Calculated properties

We ran RPBE on a Ge monomer on Fe(100) and found that its exchange-reaction energy with a surface atom is 0.527 eV.
When a free-standing [010] nanowire (d = 0.81 nm) of dinickel silicide [Pnma] (modeled as a periodic Ni12Si6 cell of 18 atoms) is calculated with RPBE on rescaled r2SCAN geometries (remark: partly reconstructed from the ideal cut), the DOS at E_F is 0.564 states/(eV atom).
We ran DFT-r2SCAN on the (N_O + Si_Al) complex in rhombohedral perovskite lanthanum aluminate (charge +4, C1 symmetry, atom: the defect's Si, with 3 O and 1 N as neighbours) and found that its highest local vibrational mode (LVM) frequency with only this atom allowed to move is 717 1/cm, its Einstein-oscillator wavenumber ν̃_E for one atom vibrating along its second-stiffest axis in an otherwise rigid lattice is 701 1/cm and its ν̃_E (softest axis, all other atoms fixed) is 657 1/cm.
We ran r2SCAN-D4/SMD//B3LYP-D4 on Si–C bond cleavage by HF in the low-k organosilicate cluster model Si(OH)3-CH3 in aqueous solution (1 further explicit water, etchant at 1 mol/L, an alternative to the lowest path found, dissociative path) (remark: this method missed its lab check; rough, as a constrained structure stands in for a saddle) and found that its largest free energy barrier at 25 °C measured from the reactants or any preceding minimum is 165.6 kJ mol⁻¹.
When the (Li_Ga + S_O) complex in β-gallium oxide (charge -1, spin 1/2, on the Ga site with 4 O at a mean 1.84 Å and the O site with 3 Ga at a mean 1.91 Å, about Cs symmetry, nucleus: O with 2 Ga at 1.79 to 1.84 Å and 1 Li at 1.82 Å, 2.86 Å from the atom with the most spin, mean of 2 alike) is calculated with r2SCAN on HSE06 geometries (remark: this charge is never the stable one), the ¹⁷O NQCC is -5.30 MHz and the atomic spin population (Voronoi partitioning) is 0.079 electrons.
We ran optB88-vdW//rev-vdW-DF2 on the reaction AlHF* → AlF* + H* on Al-terminated D023-ZrAl3(110) (remark: the same calculation in rev-vdW-DF2 missed its lab check) and found that its barrier height from the adsorbed reactant to the transition state is 0.39 eV.
We ran r2SCAN on HSE06 geometries on the (O_N + O_N) complex in 2H-aluminum nitride (charge -1, spin 1/2, about C1 symmetry, nucleus: N with 4 Al at 1.87 to 1.93 Å, 1.93 Å from the atom with the most spin) (remark: this charge is never the stable one; in a test radical the isotropic part was over 25% off the all-electron value) and found that its a_iso(¹⁴N) is 28.8 MHz and its ¹⁴N anisotropic hyperfine constant b (A∥ = a + 2b) is 1.93 MHz.
We ran HSE06 ΔSCF on r2SCAN+rVV10 geometries on a Cl atom (in Cl2OV; bonded to V; one of 2 alike) of the adsorbed product of the step N-H* + VOCl3 → N-VOCl2* + HCl on (0001)-oriented β-Si3N4 with surface concentrations of 6.0 × 10¹⁴ NH2/cm² and 6.0 × 10¹⁴ NH/cm² (areal coverage of 0.67 per square nanometer) (remark: not checked against measurements; the product may have lower forms; less sure, as electrons probably drifted into a level that the hole pulls down) and found that its Cl 2p3/2 binding energy shift relative to Cl bonded to V in gas-phase VOCl3 is -2.88 eV.